Computed values

Compound & Symmetry & System & Functional & Remark & Result \\
\hline
Ga2AlAs3 & No. 119 & using the Ga2AlP3 cell parameters & MGGAC & - & calculated E_gap 1.97 eV \\
WRuCoNi & No. 47 & - & r2SCAN+rVV10 & doubtful: it includes the strain energy of another functional's geometry & formation energy 0.02 eV/atom \\
ScAs3Te6 & No. 160 & - & SCAN & - & directionally averaged hole effective mass (harmonic mean) 0.300 m₀ \\
GeNb3C3Sn & Pmm2 & +1% biaxial strain in the (001) plane & DFT-HSE06 & - & density of states within about 0.2 eV of the Fermi energy 0.378 states/eV per atom \\
K4AuICl2 & P2/m & - & r2SCAN+SOC & doubtful & directionally averaged hole effective mass (harmonic mean) 1.493 m₀ \\
MoNi2 & No. 63 & - & DFT-PBEsol & - & elastic-constant Debye temperature TD 459.8 K \\
BaAu2Sn2 & No. 139 & - & DFT-PBEsol & without LO-TO splitting & top zone-centre optical mode 143 cm⁻¹ \\
CuAgHgSnS4 & No. 82 & - & PET-OMat-S (machine-learned potential) & - & volume per atom 23.5 Å³ per atom \\
Ca2PtO4 & No. 74 & - & DFT-r2SCAN & - & formation energy -2.12 eV/atom \\
SnSi3 & No. 44 & - & DFT-HSE06 & - & longest center-to-vertex distance in the Si coordination polyhedron 2.560 angstrom \\
Cd4S3Se & No. 139 & - & optB88-vdW & - & volume per atom 21.7 Å³ per atom \\
TiRu2Ge & Fm-3m & - & PET-OMAD-S (machine-learned potential) & - & GH 126.7 GPa; modulus of elasticity (Hill average) 320.5 GPa; elastic stiffness coefficient c11 408.3 GPa; elastic stiffness coefficient c12 135.9 GPa; elastic stiffness coefficient c44 120.8 GPa; polycrystalline Poisson's ratio ν (Hill average) 0.264 \\
Y3Sc2GaN6 & No. 156 & - & PET-OMat-S (machine-learned potential) & - & lowest zone-center optical phonon frequency (negative if imaginary) 51.96 cm⁻¹ \\
TiClBr3 & No. 9 & - & HSE06+D3(BJ) & - & calculated E_gap 2.82 eV \\
Y3InN & No. 221 & - & PET-OMAD-S (machine-learned potential) & - & GH 64.42 GPa; modulus of elasticity (Hill average) 155.2 GPa; elastic stiffness coefficient c11 170.3 GPa; elastic stiffness coefficient c12 45.98 GPa; elastic stiffness coefficient c44 65.97 GPa; frequency of the highest optical mode at Γ in the computed cell 399.5 cm⁻¹ \\
CsRbCa2Sb2 & P4mm & - & DFT (LDA) & - & formation energy -0.87 eV/atom \\
NaLi2TlI4 & No. 65 & - & DFT-PBEsol & - & formation energy -1.16 eV/atom \\
BaGa2Se4 & Cccm & - & DFT-HSE06 & - & calculated E_gap 2.85 eV \\
CuAgCdSnS4 & No. 82 & - & mBJ & - & electron effective mass 0.19 m₀ \\
LaNb2Ru3 & No. 123 & - & DFT-HSE06 & - & lowest zone-center optical phonon frequency (negative if imaginary) 62.54 cm⁻¹ \\
RbLiMgCl4 & No. 107 & - & DFT-r2SCAN & - & calculated E_gap 4.79 eV \\
Rb2AgAuSe2 & No. 187 & - & DFT-PBEsol & - & GH 16.15 GPa; modulus of elasticity (Hill average) 41.93 GPa; elastic stiffness coefficient c11 82.63 GPa; elastic stiffness coefficient c12 50.55 GPa; elastic stiffness coefficient c13 13.10 GPa; elastic stiffness coefficient c33 37.09 GPa \\
Rb2NaTcO4 & No. 82 & - & DFT-HSE06 & - & formation energy -1.60 eV/atom \\
Cs2SrCdCl6 & No. 225 & - & DFT-PBEsol & - & polycrystalline Poisson's ratio ν (Hill average) 0.320; polycrystalline longitudinal sound velocity 3.505 km s⁻¹; polycrystalline transverse sound velocity 1.803 km s⁻¹; elastic-constant Debye temperature TD 190.5 K \\
Bi4Te3 & No. 166 & - & r2SCAN+D3(BJ) & - & volume per atom 35.0 Å³ per atom \\
GaAl4N2As3 & No. 160 & under biaxial strain of +1.5% in the (0001) plane & AM05 & - & density of states within about 0.2 eV of the Fermi energy 0.059 states/eV per atom; elastic strain energy 4.017 meV atom⁻¹; average in-plane stress (tensile positive) 2.490 GPa \\
InGa3Te3Se & P3m1 & -0.75% biaxial strain in the (0001) plane & r2SCAN+D3(BJ) & - & εzz (z normal to the (0001) plane) 0.407 % \\
NaCu2PSeS3 & Cm & - & PBEsol+U & - & calculated E_gap 1.87 eV \\
MoSeTe & No. 6 & - & HSE06+D3(BJ) & - & bulk modulus K 61 GPa \\
MgNbVO2F8 & No. 8 & - & G0W0+BSE & - & Eb^exc of the direct-exciton ground state 3.973 eV; energy of the first bright exciton 4.923 eV; refractive index at 589 nm including excitonic effects 1.491 \\
RbTaOBr4 & No. 5 & - & HSE06+D3(BJ) & - & electron effective mass 1.17 m₀ \\
HgPb3Se4 & No. 215 & - & DFT-HSE06 & doubtful: the gap is so narrow that the bands may be inverted & electron effective mass 0.22 m₀ \\